- LiNO₃ in R3̄c: r2SCAN modulus of rigidity (G) 31 GPa, modulus of elasticity 76 GPa